DFT results

Mg2C3 in C2/m was studied in r2SCAN, where its bulk over shear modulus equals 1.70, its longitudinal sound speed equals 8.97 km/s, its transverse sound speed equals 5.15 km/s, its mean sound speed equals 5.72 km/s, its Debye temperature equals 770 K and its minimum lattice thermal conductivity equals 2.2 W/(m K). LiMnO2 in Pmmn was studied in r2SCAN+U, where its gap slope with pressure equals -22.3 meV/GPa, its calculated gap slope with log volume equals 2.41 eV, its calculated least direct gap slope with log volume equals 2.23 eV, its log moment slope with log volume equals 0.18 and its hydrostatic bulk modulus equals 108 GPa. Within r2SCAN, Ba4AgCuO6 in No. 63 is found to have a shear modulus of 37.3 GPa, a Young's modulus of 97.2 GPa, a Poisson ratio of 0.30, a density of 6.40 g/cm³, a hydrostatic bulk modulus of 80.2 GPa and a universal anisotropy index of 0.16. La3Ag3In in C2/m was studied in r2SCAN, where its mean Bader basin volume (La) equals 27.2 Å³, its mean Bader basin volume (Ag) equals 29.5 Å³ and its mean Bader basin volume (In) equals 27.0 Å³. Within r2SCAN, LaCu2Ga3 in No. 191 is found to have a mean Bader basin volume (La) of 21.9 Å³, a mean Bader basin volume (Cu) of 14.7 Å³ and a mean Bader basin volume (Ga) of 17.5 Å³. Within r2SCAN, scandium monogermanide in No. 141 is found to have an elastic constant (C11) of 153 GPa, an elastic constant (C12) of 96.5 GPa, an elastic constant (C13) of 36.5 GPa, an elastic constant (C33) of 217 GPa, an elastic constant (C44) of 41.1 GPa and an elastic constant (C66) of 103 GPa. Within r2SCAN, HfTaFe2 in No. 123 is found to have an absorption of a small sphere in water (400 to 700 nm) of 10 μm²/μm³ and an absorption of a small sphere in water (700 to 1350 nm) of 4.8 μm²/μm³. antiperovskite Ni3ZnN was studied in r2SCAN, where its nearest neighbours (Ni–N) equals 1.86 Å and its nearest neighbours (Ni–Zn) equals 2.63 Å.